Computed values

Q: What does rev-vdW-DF2//r2SCAN+rVV10 give for the reaction 1/2 S2(g) → S(surface) on initially bare Ir(111), after adsorbing 7.9 S per nm² (0.76 nm² cell) (remark: r2SCAN+rVV10 missed its lab check)?
A: The ΔE_r averaged over coverage from 0 to this value is -2.40 eV and the interval-averaged reaction energy (coverage from 5.2/nm² to the current coverage) is -1.20 eV.